r2SCAN run on amorphous InGaZnO4 (cooled at 3 K/ps), In atom (bonded to 5 O; 2.18 Å from the defect) at an O vacancy holding one H (charge +1; as H on metal; the missing O was bonded to 2 In, 1 Ga and 1 Zn; nearest metals Ga at 1.6 Å, Zn at 2.0 Å, In at 2.2 Å, In at 2.6 Å and Zn at 3.3 Å) (remark: not checked against measurements; a learned potential made the glass; without the cell's charged background, about 0.2 eV higher per unit of positive charge; with the core hole its sign may differ) finished: initial-state In 1s binding-energy shift (relative to its element's mean in the defect-free film) = 0.22 eV, initial-state In 1s binding-energy shift (relative to the same atom without the defect) = 0.17 eV